DFT (r2SCAN) run on zeta-Mn₂N finished: bulk modulus K = 112 GPa